Calculated properties

compound & space group & case & theory & calculated direct band gap [eV] \\
\hline
Cs$_{2}$TlAs & Amm2, orthorhombic & - & HSE06 hybrid DFT & 0.692 \\
CdAs$_{2}$ (001) surface & P2$_{1}$/c, monoclinic & 4.1 Å thick & r2SCAN meta-GGA & 0.934 \\